Calculated properties

Within HSE06, Nb_Mg in ordered Mg0.75Cd0.25Te [P-43m, cubic] (chemically ordered alloy) is found to have a ZPL energy for hole capture by the 0 charge state of 1.87 eV, a relaxation energy E_rel (hole capture, initial charge 0) of 0.29 eV, a mean phonon energy ħω for hole capture at q = 0 of 21 meV, a lower bound on the HR factor for hole capture at charge 0 of 13.8, a classical NMP hole-capture barrier (initial charge state 0) of 2.20 eV and a PL peak position for radiative hole capture by the 0 charge state of 1.59 eV.

Pd_Zr in ordered Hf0.5Zr0.5O2 [P21, monoclinic] (chemically ordered alloy) was studied in HSE06, where its zero-phonon line energy E_ZPL for capture of an electron by the defect with charge -1 equals 3.00 eV, its Franck–Condon shift for electron capture at charge -1 equals 1.19 eV, its average phonon energy for electron capture in charge state -1 equals 59 meV, its Huang–Rhys factor S (lower bound, electron capture, q = -1) equals 19.9, its classical activation energy for non-radiative electron capture by a centre of charge -1 equals 0.70 eV and its luminescence peak if a centre of charge -1 captures an electron radiatively equals 1.82 eV.